First-principles data

formula	space group	theory	result
HfZr2Ni4Bi2Sb2	I-42m	r²SCAN	Bader volume averaged over Hf sites 15.2 Å^3; Bader volume averaged over Zr sites 14.7 Å^3; Bader volume averaged over Ni sites 16.7 Å^3; Bader volume averaged over Bi sites 30.8 Å^3; Bader volume averaged over Sb sites 27.3 Å^3
monoclinic Ca3Th2HfAs6	C2/m	r2SCAN+rVV10	V_zz(Th) 4.20 ×10²¹ V/m²; EFG asymmetry (Th) 0.12; magnitude of the Th quadrupole coupling constant 316 MHz; highest Th NQR frequency 94.4 MHz; V_zz(Hf) -0.71 ×10²¹ V/m²; EFG asymmetry (Hf) 0.55